First-principles data

HSE06 fit to orders run on Ni2TiO4 (space group Fd-3m), transition: Curie finished: Weiss temperature θ from exchange constants fitted to HSE06 spin-configuration energies = 14 K